r²SCAN run on (101)-oriented Hf₃P surface (space group P4₂/n, no. 86) finished: surface energy = 2.1 J/m²
a hydrogen-like model (on r²SCAN+rVV10's band mass) run on In4Sb3As (space group P-43m), interstitial In (remark: a hydrogen-like estimate) finished: defect's donor level by HSE06, below the conduction-band bottom = 0.00 eV, defect's deepest level by HSE06, from the nearer band edge = 0.00 eV
r²SCAN run on cubic Laves phase CaPd₂ finished: volume = 19 Å³ per atom
an optimally tuned hybrid (PBE-based) run on CuPtPS₂ (space group Cmc2₁, no. 36) finished: tuned share of exact exchange at short range = 23.1 %, spread of the Wannier function that it's tuned on = 0.88 Å²
r²SCANh run on FeTi₁₅S₃₂ (space group Cm, no. 8) finished: density = 3.17 g/cm³, energy above competing phases = 39 meV/atom
HSE run on diamond cubic Si (space group Fd-3m) finished: calculated band gap = 1.1 eV [experiment: band gap 1.11 eV (300 K)]
r²SCAN+rVV10 run on CrSI (space group Pmmn) finished: exfoliation energy = 15.6 meV/Å²
DD-RSH-CAM with spin-orbit coupling run on TlBF4 (space group Pnma) finished: calculated band gap = 8.7 eV
r²SCAN run on (211)-oriented Sr₃Ta₄O₁₂ surface (space group Im3̄m, no. 229) finished: work function = 2.8 eV
r²SCAN run on alpha-diniobium carbide (space group Pnma, no. 62) finished: elongation of the equilibrium shape = 1.04, flatness of the equilibrium shape = 1.03, share of the equilibrium shape on its main form of face = 20 %, mean surface energy of the equilibrium shape = 2.88 J/m², formation energy of a 5 nm particle = -0.272 eV per atom, sphericity of the equilibrium shape = 0.95
RPBE run on PmIr₂P₂ (space group P4/nmm, no. 129) (remark: −0.62 eV and −0.45 eV on other faces) finished: adsorption energy of H by RPBE = -0.37 eV
GW (G0W0 from r²SCAN) run on AgIn₂SbTe₂ (space group I4̄m2, no. 119), start: r²SCAN finished: calculated band gap = 0.4 eV
r²SCAN run on HfNb5C6 (space group C2/m), dilute B solute finished: heat of solution of B on C's site = 0.15 eV, heat of solution of B on C's site at saturation = 0.73 eV, change of volume by one atom of B on C's site = 1.9 Å³
HSE run on spinel MgGa2O4 (space group Fd-3m) finished: calculated band gap = 5.1 eV
r²SCAN run on K3Pt7B2 (space group R-3m) finished: formation energy = -0.4 eV per atom
r²SCAN run on magnesium hexafluorotitanate (MgTiF₆) (space group R3̄, no. 148) finished: formation energy = -3.8 eV per atom